First-principles data

DD-r²SCAN + one-dimensional multiphonon theory with HSE06 coupling predicts that the point defect N_O in sinoite (disilicon dinitride oxide) (net spin 1 μB at charge 0 and 0 μB at charge -1) (remark: from an extrapolated curve; other routes probably dominate; such values missed their lab check badly, and real capture can be far faster) has a direct multiphonon hole capture cross-section at 300 K, charge state -1 of 1.6e-18 cm².

HISS + one-dimensional multiphonon theory with HSE06 coupling gives a nearest-neighbor W_Hf–H_i pair in HZO (Pc, monoclinic) (net spin 1 μB at charge -2 and 0 μB at charge -3, in a metastable form at charge -2) (remark: such values missed their lab check badly, and real capture can be far faster) a σ_n (direct multiphonon, 300 K, q = -2) of 5.5e-18 cm².